{"compound": "BaMgSr", "space_group": "F-43m", "system": "lattice parameters set to BaSrIn values", "method": "r²SCAN", "average distance from each atom to its closest neighbor [Å]": 3.588, "⟨dNN⟩ (Mg site, 8-fold coordination) [Å]": 3.588}
{"compound": "CuMgY2", "space_group": "P4mm", "system": "lattice parameters set to MgY2Ag values", "method": "vdW-DF", "N(E) within ~0.2 eV of EF [states/eV per atom]": 1.266, "avg. Fermi velocity vF [10⁵ m/s]": 2.677, "maximum local spin moment [Bohr magnetons]": 0.000}
{"compound": "In2O7Ti2", "space_group": "C2/m", "method": "r²SCAN+D3(BJ)-ATM", "static dielectric constant ε0": 13.2}
{"compound": "HfKO3", "space_group": "C2/m", "method": "HSEsol+SOC", "electron effective mass m* [m0]": 1.06}
{"compound": "BiS2SeY", "space_group": "P2/m", "method": "GLLB-SC", "electron effective mass m* [m0]": 0.35}
{"compound": "KNa4CuO2Se", "space_group": "P4/mmm", "system": "-3% uniaxial strain along [001]", "method": "r²SCAN", "⟨ε⊥⟩ [%]": 0.644}
{"compound": "BHf4N3", "space_group": "Pm-3m", "method": "PBEsol", "volume [Å3/atom]": 11.9}
{"compound": "Mo5Ta2", "space_group": "I4/mmm", "method": "HISS", "computed band gap [eV]": 0.00}
{"compound": "HfMo2C3", "space_group": "P-3m1", "method": "LAK", "N(E) within ~0.2 eV of EF [states/eV per atom]": 0.516}
{"compound": "K2PbTe4Zr", "space_group": "P2/m", "method": "rSCAN", "remark": "doubtful: it includes the strain energy of another functional's geometry", "formation enthalpy [eV atom⁻¹]": -1.03}
{"compound": "Ti6Ga2N", "space_group": "P-3m1", "method": "r²SCAN", "N(E) within ~0.2 eV of EF [states/eV per atom]": 0.940}
{"compound": "Ca10CuAg", "space_group": "I4/mmm", "system": "-1.2% biaxial strain in the (110) plane", "method": "r²SCAN+rVV10", "N(E) within ~0.4 eV of EF [states/eV per atom]": 0.958, "strain energy per atom [meV atom⁻¹]": 1.442, "direction-averaged in-plane stress σip (positive for tension) [GPa]": -0.584}